Calculations on the reaction Ru(C2H5)Cp(CO)2* → RuCp(CO)2* + C2H5* on Ru(10-11) with RPBE//rev-vdW-DF2 (remark: this method puts whole depositions too far uphill) yield an energy change of the surface reaction, each species adsorbed on its own of -1.55 eV.
Calculations on the etch step *MoO2 + *O → MoO3(g) (the Mo is an adatom, and takes O from the terrace) on Mo(110) at a terrace loading of 8.0 O/nm² (1.12 nm² slab cell) with r2SCAN+rVV10 (remark: not checked against measurements) yield an energy of reaction with the products at infinite separation of 5.64 eV, a ΔE to the adsorbed final state, prior to desorption of 0.35 eV, a desorption energy (E_des) of the gas-phase product of 5.30 eV, an E_rxn to the adsorbed product (lowest-energy configuration found) of -0.02 eV and an energy to desorb the gaseous product from its lowest-energy adsorbed form found of 5.67 eV.
With r2SCAN+rVV10, we obtain for the reaction O-H* + Ru(EtCp)(dmpd) → O-Ru(EtCp)* + Hdmpd (Ru(EtCp)(dmpd) = (2,4-dimethylpentadienyl)(ethylcyclopentadienyl)ruthenium) at a full inhibitor layer of bis(dimethylamino)dimethylsilane (bound by SiMe2(NMe2)2 + H* → SiC4H12N* + C2H7N; 0.7 per nm²) on amorphous SiO2 with a methylated surface, used as a model of SiOCH, having 2.8 Si-CH3 and 1.4 OH per square nanometer (in-plane cell area 1.45 nm²) (remark: not checked against measurements; one patch of a glass that a learned potential made; the slab may have a lower form) an energy change of reaction from isolated reactants to adsorbed products of 0.20 eV and an energy of the separated products relative to the separated reactants of 1.87 eV.